cubic Cu₇Ni (Fm-3m, cubic), ε_biax = +1% in the (001) plane / EAM (force field) / energy relative to the unstrained structure 0.868 meV/atom / average in-plane stress (tensile positive) 1.140 GPa
rhombohedral AlGaSc₂S₆ (R3, rhombohedral), -1% uniaxial deformation along [0001] / DFT-PBEsol / energy relative to the unstrained structure 0.525 meV/atom / uniaxial stress (tension positive) -0.883 GPa
As₂Se₃, nanosheet, uniaxially strained by +1.6% along a shortest lattice vector / PET-MAD-S 1.6 (machine-learned potential) (remark: doubtful: it relaxed to a cell whose proportions differ from the given one's by over 8%) / energy relative to the unstrained structure 0.288 meV/atom / uniaxial membrane stress (negative in compression) 0.105 N/m
orthorhombic Si₂GeSn (Pmma, orthorhombic), -0.8% uniaxial deformation along [100] / SevenNet-0 (machine-learned potential) / energy relative to the unstrained structure 0.280 meV/atom / uniaxial stress (tension positive) -0.460 GPa
monoclinic AlB₇N₈ (Cm, monoclinic), ε_biax = +3% in the (001) plane / GFN1-xTB (tight binding) / energy relative to the unstrained structure 26.85 meV/atom / average in-plane stress (tensile positive) 20.91 GPa
CeB3C3 (R3m), +3% biaxial strain in the (0001) plane, other dimensions held / CHGNet 0.3.0 (machine-learned potential) (remark: doubtful: it relaxed to a cell whose proportions differ from the given one's by over 8%) / energy relative to the unstrained structure 13.52 meV/atom / average in-plane stress (tensile positive) 7.037 GPa
monoclinic Ni₃PdSi₄ (Pm, monoclinic), ε_biax = -1% in the (100) plane / GFN1-xTB (tight binding) (remark: doubtful: it relaxed to a cell whose proportions differ from the given one's by over 8%) / energy relative to the unstrained structure 0.956 meV/atom / average in-plane stress (tensile positive) -1.052 GPa
hexagonal ZrHfN₂ (P-6m2, hexagonal), +2.25% biaxial strain in (10-10), no Poisson relaxation / PET-OMat-S (machine-learned potential) / energy relative to the unstrained structure 20.98 meV/atom / average in-plane stress (tensile positive) 12.08 GPa
marcasite FeTe₂ (Pnnm, orthorhombic), [010] axis strained by -3%, remaining dimensions unchanged / DFT-PBE / energy relative to the unstrained structure 14.37 meV/atom / uniaxial stress (tension positive) -7.458 GPa
orthorhombic Pd₂As (Cmc2₁, orthorhombic), ε_biax = -1.5% in the (001) plane / SevenNet-0 (machine-learned potential) / energy relative to the unstrained structure 2.193 meV/atom / average in-plane stress (tensile positive) -0.700 GPa
nevskite (BiSe) (P-3m1, trigonal), -4.5% biaxial strain in (0001), no Poisson relaxation / GFN1-xTB (tight binding) / energy relative to the unstrained structure 58.59 meV/atom / average in-plane stress (tensile positive) -8.874 GPa
orthorhombic Ni₂Sr₃O₅ (Immm, orthorhombic), ε_biax = +2.4% in the (100) plane / vdW-DF2 (remark: doubtful) / energy relative to the unstrained structure 11.66 meV/atom / average in-plane stress (tensile positive) 4.628 GPa
Ba2ZrTiO6 (Fm-3m), -1.6% biaxial strain in the (110) plane / SevenNet-l3i5+D3(BJ) (machine-learned potential) / energy relative to the unstrained structure 7.369 meV/atom / average in-plane stress (tensile positive) -5.427 GPa
In2GaPAs2 (Cm), +1% uniaxial strain along [001], other dimensions held / DFT-PBEsol / energy relative to the unstrained structure 0.830 meV/atom / uniaxial stress (tension positive) 1.080 GPa
MoReS4, sheet, -0.8% biaxial strain in its plane / MACE-MPA-0 (machine-learned potential) / energy relative to the unstrained structure 2.467 meV/atom / average in-plane stress (tensile positive) -1.662 N/m
trigonal Cu₂SrAs₂ (P-3m1, trigonal), ε_biax = -1.2% in the (0001) plane / CHGNet 0.3.0 (machine-learned potential) / energy relative to the unstrained structure 1.083 meV/atom / average in-plane stress (tensile positive) -0.607 GPa
monoclinic NbLiO₃ (C2/m, monoclinic), [010] axis strained by +1.6%, remaining dimensions unchanged / PET-OMat-S (machine-learned potential) / energy relative to the unstrained structure 1.788 meV/atom / uniaxial stress (tension positive) 2.777 GPa
monoclinic In₆PAs₄Sb (Pm, monoclinic), +2% biaxial strain in (001), no Poisson relaxation / PET-OMAD-S+D3(BJ) (machine-learned potential) / energy relative to the unstrained structure 8.980 meV/atom / average in-plane stress (tensile positive) 2.469 GPa
ZnGaPS (R3m), -1.5% biaxial strain in the (0001) plane, other dimensions held / DFT-r2SCAN / energy relative to the unstrained structure 6.511 meV/atom / average in-plane stress (tensile positive) -3.366 GPa
TlI (Fm-3m), +1% biaxial strain in the (001) plane, other dimensions held / WC / energy relative to the unstrained structure 1.522 meV/atom / average in-plane stress (tensile positive) 0.581 GPa
ceria (CeO2) (Fm-3m), +1.5% biaxial strain in the (111) plane, other dimensions held / LAK / energy relative to the unstrained structure 6.086 meV/atom / average in-plane stress (tensile positive) 5.418 GPa
ZnC2Se2 (Pc), +2.4% biaxial strain in the (010) plane, other dimensions held / DFT-PBEsol / energy relative to the unstrained structure 6.004 meV/atom / average in-plane stress (tensile positive) 3.159 GPa
trigonal Zn₂SSe (P3m1, trigonal), ε_biax = +1% in the (0001) plane / PET-OMat-S (machine-learned potential) / energy relative to the unstrained structure 1.749 meV/atom / average in-plane stress (tensile positive) 1.258 GPa
trigonal Mo₂AlKO₈ (P-3m1, trigonal), +2.4% biaxial strain in (0001), no Poisson relaxation / DFT-PBE / energy relative to the unstrained structure 9.124 meV/atom / average in-plane stress (tensile positive) 3.801 GPa